First-principles data

r²SCAN gives AgAu14Ga (space group Amm2, No. 38) a states at Fermi level with spin-orbit coupling of 0.32 per eV per atom. r²SCAN gives Ba2Zn4In3Sn (space group P-4m2) a states at Fermi level with spin-orbit coupling of 0.43 per eV per atom. r²SCAN predicts that Mg3Au4Sn (space group Im-3m, No. 229) has a states at Fermi level with spin-orbit coupling of 0.31 per eV per atom. r²SCAN gives La2PtAg3 (space group Pmm2, No. 25) a states at Fermi level with spin-orbit coupling of 0.74 per eV per atom. r²SCAN gives Ca4PtGa (space group C2/c) a states at Fermi level with spin-orbit coupling of 0.64 per eV per atom. r²SCAN gives HfNiAl5 (space group P4/mmm) a states at Fermi level with spin-orbit coupling of 0.33 per eV per atom and a cohesive energy with spin-orbit coupling of 4.53 eV/atom. r²SCAN predicts that LaIrSb (space group P-62m) has a states at Fermi level with spin-orbit coupling of 0.64 per eV per atom. r²SCAN gives LaIrIn4 (space group Cmcm) a states at Fermi level with spin-orbit coupling of 0.34 per eV per atom. r²SCAN gives La2CuAuAl6 (space group P4mm, No. 99) a states at Fermi level with spin-orbit coupling of 0.25 per eV per atom. r²SCAN predicts that Ba2PtRhO6 (space group C2/m, No. 12) has a states at Fermi level with spin-orbit coupling of 0.38 per eV per atom. r²SCAN+U gives Ag2NiNpO6 (space group R-3) a states at Fermi level with spin-orbit coupling of 0.43 per eV per atom. r²SCAN+rVV10 predicts that SrPtBi (space group P-6m2, No. 187) has a states at Fermi level with spin-orbit coupling of 0.44 per eV per atom.